{"formula": "hydroxyl-covered monoclinic HfO2(-111) with OH densities of 2.3 nm⁻² (terminal) and 2.3 nm⁻² (bridging)", "case": "C atom (bonded to 3 H and Al; C-Al 1.98 Å) of intact adsorbed AlMe2Cl, adsorption density 0.76 nm⁻²", "xc": "r²SCAN+rVV10", "C-H bond length (min) [Å]": 1.09, "length of the longest carbon–hydrogen bond [Å]": 1.10, "vertical offset Δz from the highest non-H atom of the pre-adsorption surface [Å]": 1.1}
{"formula": "amorphous SiO2 bearing 4.1 OH groups per square nanometer", "case": "C atom (in a molecule with no bond to the surface; bonded to 3 H and N; one of 10 alike) of intact adsorbed Ta(NMe2)5, adsorption density 0.69 nm⁻²", "xc": "r²SCAN+rVV10", "remark": "one small patch, and a learned potential made the glass; the surface is metastable, as it has a lower form; at best metastable, as a reacted form is lower", "C-H bond length (min) [Å]": 1.09, "length of the longest carbon–hydrogen bond [Å]": 1.10, "C-N bond distance [Å]": 1.45, "vertical offset Δz from the highest non-H atom of the pre-adsorption surface [Å]": 3.1}
{"formula": "Ru(0001) (clean surface)", "case": "C atom (in C4H10NSi; bonded to 2 H and C, and to 2 Ru of the surface) of reacted SiH3(NEt2) (split into C4H10NSi (on Ru) and 3 × H (on Ru)), adsorption density 0.99 nm⁻²", "xc": "r²SCAN+rVV10", "remark": "other products may be lower", "C-H bond length (min) [Å]": 1.10, "length of the longest carbon–hydrogen bond [Å]": 1.16, "bond distance R(C–C) [Å]": 1.52, "shortest C–Ru bond length to the surface [Å]": 2.16, "distance from C to the farthest surface Ru atom bonded to it [Å]": 2.36, "vertical offset Δz from the highest non-H atom of the pre-adsorption surface [Å]": 1.9}
{"formula": "Mo(110) (clean surface)", "case": "C atom (in CH2; bonded to 2 H, and to 3 Mo of the surface) of the adsorbed product of the step Me* → CH2* + H* (earlier: Me is adsorbed alone), adsorption density 0.89 nm⁻²", "xc": "r²SCAN+rVV10", "remark": "the product may have lower forms", "C-H bond length (min) [Å]": 1.10, "length of the longest carbon–hydrogen bond [Å]": 1.15, "shortest C–Mo bond length to the surface [Å]": 2.17, "distance from C to the farthest surface Mo atom bonded to it [Å]": 2.35, "vertical offset Δz from the highest non-H atom of the pre-adsorption surface [Å]": 1.5}
{"formula": "hydroxylated α-Al2O3(0001) surface with 15.3 bridging OH groups per nm²", "case": "C atom (in C9H24HfN3; bonded to 3 H and N; one of 3 alike) of the adsorbed product of the step O-H* + Hf(NEtMe)4 → O-Hf(NEtMe)3* + HNEtMe, adsorption density 0.73 nm⁻²", "xc": "r²SCAN+rVV10", "remark": "the product may have lower forms", "C-H bond length (min) [Å]": 1.09, "length of the longest carbon–hydrogen bond [Å]": 1.10, "C-N bond distance [Å]": 1.44, "vertical offset Δz from the highest non-H atom of the pre-adsorption surface [Å]": 2.8}
{"formula": "hydroxylated wurtzite ZnO(0001) (5.6 bridging OH/nm²)", "case": "C atom (in C2H5O; bonded to 2 H, O and C) of reacted EtOH (split into C2H5O (on Zn) and H (on O)), adsorption density 0.92 nm⁻²", "xc": "r²SCAN+rVV10", "remark": "the slab has an unscreened polarization field; other products may be lower", "C-H bond length (min) [Å]": 1.10, "length of the longest carbon–hydrogen bond [Å]": 1.11, "C-O bond distance [Å]": 1.40, "bond distance R(C–C) [Å]": 1.52, "vertical offset Δz from the highest non-H atom of the pre-adsorption surface [Å]": 1.5}
{"formula": "zinc-blende ZnS(110), with one H2S for each top Zn, a third of them split into SH and H", "case": "C atom (in C6H18HfN3; bonded to 3 H and N; one of 6 alike) of the adsorbed product of the step S-H* + Hf(NMe2)4 → S-Hf(NMe2)3* + HNMe2, adsorption density 0.82 nm⁻²", "xc": "r²SCAN+rVV10", "remark": "the surface is metastable, as it has a lower form; the product may have lower forms", "C-H bond length (min) [Å]": 1.09, "length of the longest carbon–hydrogen bond [Å]": 1.10, "C-N bond distance [Å]": 1.44, "vertical offset Δz from the highest non-H atom of the pre-adsorption surface [Å]": 3.6}
{"formula": "bare non-crystalline InGaZnO4", "case": "C atom (in C4H10Al; bonded to 3 H and C; C-C 1.53 Å) of reacted AlEt3 (split into C4H10Al (on O) and C2H5 (on Ga)), adsorption density 0.86 nm⁻²", "xc": "r²SCAN+rVV10", "remark": "one small patch, and a learned potential made the glass; other products may be lower", "C-H bond length (min) [Å]": 1.09, "length of the longest carbon–hydrogen bond [Å]": 1.10, "vertical offset Δz from the highest non-H atom of the pre-adsorption surface [Å]": 0.3}
{"formula": "clean NiSi(010) surface (indexed in Pnma with b as the shortest axis)", "case": "C atom (bonded to 3 H and Al, and to Ni of the surface; C-Al 2.08 Å, C-surface Ni 2.20 Å) of intact adsorbed AlMe3, adsorption density 0.89 nm⁻²", "xc": "r²SCAN+rVV10", "remark": "the thin slab distorts; the surface is metastable, as it has a lower form; at best metastable, as a reacted form is lower", "C-H bond length (min) [Å]": 1.09, "length of the longest carbon–hydrogen bond [Å]": 1.10, "vertical offset Δz from the highest non-H atom of the pre-adsorption surface [Å]": 2.4}
{"formula": "β-Si3N4(0001) slab terminated by 6.0 NH2 and 6.0 NH per square nanometer of surface", "case": "C atom (in C2H7NSi; bonded to 3 H and N; one of 2 alike) of the adsorbed product of the step N-H* + N-SiH(NMe2)2* → (N)2SiH(NMe2)* + HNMe2 (earlier: SiH(NMe2)3 binds at N-H and loses NMe2 as HNMe2), adsorption density 0.67 nm⁻²", "xc": "r²SCAN+rVV10", "remark": "the product may have lower forms", "C-H bond length (min) [Å]": 1.09, "length of the longest carbon–hydrogen bond [Å]": 1.10, "C-N bond distance [Å]": 1.45, "vertical offset Δz from the highest non-H atom of the pre-adsorption surface [Å]": 2.6}
{"formula": "Rh(111) (clean surface)", "case": "C atom (bonded to 3 H and Al, and to Rh of the surface) of intact adsorbed AlMeCl2, adsorption density 1.01 nm⁻²", "xc": "r²SCAN+rVV10", "C-H bond length (min) [Å]": 1.09, "length of the longest carbon–hydrogen bond [Å]": 1.11, "C-Al bond distance [Å]": 2.25, "C–Rh bond length to the surface [Å]": 2.16, "vertical offset Δz from the highest non-H atom of the pre-adsorption surface [Å]": 2.3}
{"formula": "Ir(111) (clean surface)", "case": "C atom (bonded to 3 H and C) of intact adsorbed EtOH, adsorption density 0.98 nm⁻²", "xc": "r²SCAN+rVV10", "C-H bond length (min) [Å]": 1.09, "length of the longest carbon–hydrogen bond [Å]": 1.10, "bond distance R(C–C) [Å]": 1.50, "vertical offset Δz from the highest non-H atom of the pre-adsorption surface [Å]": 3.4}